DFT results

1. LiCa2NiN2 in Pmmm: r²SCAN largest atom-resolved magnetic moment 0.47 Bohr magnetons, μ_0M_s 0.00 T, energy advantage of parallel spin alignment over the best alternative arrangement -31 meV per magnetic atom
2. monoclinic Bi₂₄CrSb₇Te₄₈ in Cm, No. 8: r2SCAN+rVV10 (remark: the magnetic order is undecided) largest atom-resolved magnetic moment 3.27 Bohr magnetons, μ_0M_s 0.01 T, energy advantage of parallel spin alignment over the best alternative arrangement 0.0 meV per magnetic atom
3. Ca2Fe7O11 in C2/m: r2SCAN+U+rVV10 largest atom-resolved magnetic moment 3.86 Bohr magnetons, μ_0M_s 0.00 T, energy advantage of parallel spin alignment over the best alternative arrangement -96 meV per magnetic atom
4. Sc3TiO6 in Ia-3: r2SCAN+rVV10 (remark: the magnetic order is undecided) largest atom-resolved magnetic moment 0.67 Bohr magnetons, μ_0M_s 0.10 T, energy advantage of parallel spin alignment over the best alternative arrangement 1 meV per magnetic atom
5. triclinic Mn₁₃Si₂ in P-1, No. 2: r²SCAN (remark: the magnetic order is undecided) largest atom-resolved magnetic moment 3.51 Bohr magnetons, μ_0M_s 0.00 T, magnitude of the spin polarization at the Fermi level 0.00 %
6. rhombohedral Sc₂Fe₃Ir in R-3m, No. 166: r²SCAN largest atom-resolved magnetic moment 2.75 Bohr magnetons, μ_0M_s 0.84 T, magnitude of the spin polarization at the Fermi level 29 %, energy advantage of parallel spin alignment over the best alternative arrangement 176 meV per magnetic atom
7. tetragonal PrCoSbH in P4/nmm, No. 129: r²SCAN (remark: 4f moments left out) largest atom-resolved magnetic moment 1.26 Bohr magnetons, μ_0M_s 0.00 T, magnitude of the spin polarization at the Fermi level 0.00 %, energy advantage of parallel spin alignment over the best alternative arrangement -5 meV per magnetic atom
8. Sc2MgN in P63/mmc: r²SCAN largest atom-resolved magnetic moment 0.19 Bohr magnetons, μ_0M_s 0.00 T, magnitude of the spin polarization at the Fermi level 0.00 %, energy advantage of parallel spin alignment over the best alternative arrangement -5 meV per magnetic atom
9. 2H-tantalum disulfide: r2SCAN+rVV10 (remark: the magnetic order is undecided) largest atom-resolved magnetic moment 0.30 Bohr magnetons, μ_0M_s 0.13 T, magnitude of the spin polarization at the Fermi level 46 %, energy advantage of parallel spin alignment over the best alternative arrangement 2 meV per magnetic atom
10. cubic Ni₂₁Ga₂B₆ in Fm-3m, No. 225: r²SCAN (remark: the magnetic order is undecided) largest atom-resolved magnetic moment 0.70 Bohr magnetons, μ_0M_s 0.08 T, magnitude of the spin polarization at the Fermi level 34 %, energy advantage of parallel spin alignment over the best alternative arrangement 16 meV per magnetic atom
11. cubic Rh₃PtH in Pm-3m, No. 221: r²SCAN (remark: the magnetic order is undecided) largest atom-resolved magnetic moment 0.51 Bohr magnetons, μ_0M_s 0.42 T, magnitude of the spin polarization at the Fermi level 30 %, energy advantage of parallel spin alignment over the best alternative arrangement 0.0 meV per magnetic atom
12. NiGeO2 in P21: r2SCAN+U largest atom-resolved magnetic moment 1.54 Bohr magnetons, μ_0M_s 0.00 T, energy advantage of parallel spin alignment over the best alternative arrangement -33 meV per magnetic atom